First-principles data

PBEsol on HSE06 geometries gives an O vacancy (charge +2; 1.5 Å into the amorphous SiO2 from the interface at the C face (000-1) of 4H-SiC; nearest its centre are O at 1.8 Å, Si at 2.2 Å and Si at 2.2 Å) in a stack of nitrided SiO2 layer on the basal faces of 4H-SiC (remark: atoms' shifts narrowly missed their lab check; one small model of the interface) an initial-state shift in the 2p binding energy of one silicon atom caused by the defect centered 3.4 Å away of 1.22 eV, an initial-state shift in the 2p binding energy of one silicon atom caused by the defect centered 3.7 Å away of 0.95 eV, an initial-state shift in the 1s binding energy of one nitrogen atom caused by the defect centered 4.0 Å away of 0.81 eV, an initial-state shift in the 1s binding energy of one oxygen atom caused by the defect centered 4.0 Å away of 1.05 eV and an initial-state shift in the 1s binding energy of one oxygen atom caused by the defect centered 4.1 Å away of 1.31 eV.
PBEsol on HSE06 geometries predicts that a Si dangling bond (backed by two O and one Si) with B in place of the Si (charge 0; 1.0 Å into the amorphous SiO2 from the interface; nearest its centre are B at 0.0 Å, O at 1.4 Å and O at 1.4 Å) in a stack of SiO2-on-silicon system with (110) substrate orientation (remark: atoms' shifts narrowly missed their lab check; one small model of the interface) has a defect-induced Si 2p BE shift without final-state effects (mean of 2 atoms 3.6 Å from the defect center) of -0.01 eV, an initial-state shift in the 1s binding energy of one oxygen atom caused by the defect centered 3.6 Å away of 0.04 eV, an initial-state shift in the 1s binding energy of one oxygen atom caused by the defect centered 3.7 Å away of 0.03 eV, an initial-state shift in the 2p binding energy of one silicon atom caused by the defect centered 3.8 Å away of -0.01 eV, an initial-state shift in the 1s binding energy of one oxygen atom caused by the defect centered 3.9 Å away of -0.01 eV and a defect-induced O 1s core-level binding energy shift (initial-state approximation, single atom at 4.0 Å from the defect centre, lower-valued of 2 groups there) of 0.09 eV.
PBEsol on HSE06 geometries predicts that an O vacancy with added 2 F (charge 0; 1.5 Å into the amorphous Si4O5N2 from the interface; nearest its centre are Si at 1.2 Å, F at 1.4 Å and O at 1.6 Å) in a stack of Si4O5N2-on-silicon system with (001) substrate orientation (remark: atoms' shifts narrowly missed their lab check; one small model of the interface) has an initial-state shift in the 2p binding energy of one silicon atom caused by the defect centered 3.2 Å away of -0.04 eV, an initial-state shift in the 1s binding energy of one oxygen atom caused by the defect centered 3.4 Å away of -0.05 eV, an initial-state shift in the 2p binding energy of one silicon atom caused by the defect centered 3.5 Å away of -0.09 eV, an initial-state shift in the 1s binding energy of one nitrogen atom caused by the defect centered 3.8 Å away of 0.04 eV, an initial-state shift in the 2p binding energy of one silicon atom caused by the defect centered 4.1 Å away of 0.04 eV and an initial-state shift in the 1s binding energy of one oxygen atom caused by the defect centered 4.1 Å away of -0.02 eV.
PBEsol on HSE06 geometries predicts that an O vacancy with added H (charge +1; 0.1 Å into the amorphous SiO2 from the interface; nearest its centre are H at 0.0 Å, Si at 1.5 Å and O at 2.4 Å) in a stack of amorphous InGaZnO4 capped with amorphous SiO2 (model no. 2) (remark: atoms' shifts narrowly missed their lab check; one small model of the interface; includes a wider rearrangement of the stack) has an initial-state shift in the 2p binding energy of one silicon atom caused by the defect centered 1.5 Å away of -0.11 eV, an initial-state shift in the 1s binding energy of one oxygen atom caused by the defect centered 2.4 Å away of 0.29 eV, an initial-state shift in the 1s binding energy of one oxygen atom caused by the defect centered 2.5 Å away of 0.26 eV, a defect-induced O 1s core-level binding energy shift (initial-state approximation, single atom at 2.6 Å from the defect centre, lower-valued of 2 groups there) of 0.19 eV, an initial-state O 1s core-electron binding energy shift (ΔCEBE) induced by the defect on one atom lying 2.6 Å from its centre, the higher in value of 2 classes at that radius of 0.42 eV and an initial-state shift in the 1s binding energy of one oxygen atom caused by the defect centered 2.9 Å away of 0.26 eV.